DFT results

crystal	symmetry	system	method	remark	formation energy [eV per atom]
TaSnSe<sub>4</sub>	P2/m, no. 10	-	PET-OMat-S (machine-learned potential)	doubtful: it includes the strain energy of another functional's geometry	-0.53
NbSnS<sub>3</sub>Se	P3m1, no. 156	-	rev-vdW-DF2	-	-0.73
TaMoSe4	Cm	sheet, 1 layer	PET-MAD-S 1.6 (machine-learned potential)	doubtful: it includes the strain energy of another functional's geometry	-0.83
Al<sub>3</sub>InAs<sub>2</sub>Sb<sub>2</sub>	Fmm2, no. 42	-	DFT-LDA	-	-0.23
Nb<sub>3</sub>Te<sub>4</sub>	P6<sub>3</sub>/m, no. 176	-	DFT (PBEsol)	-	-0.47
Re<sub>4</sub>S<sub>5</sub>Se<sub>3</sub>	Pm, no. 6	-	BLYP	doubtful: it includes the strain energy of another functional's geometry	-0.16
SnBiSbTe<sub>4</sub>	R3m, no. 160	-	r²SCAN+rVV10	doubtful: it includes the strain energy of another functional's geometry	-0.22
Pd<sub>12</sub>ZrGe<sub>2</sub>Si<sub>3</sub>	P-6, no. 174	-	DFT (PBE)	-	-0.62